DFT-PBEsol run on niobium cobalt antimonide (NbCo2Sb) [Fm-3m, No. 225] (remark: without LO-TO splitting) finished: highest optical phonon frequency at Γ = 190 1/cm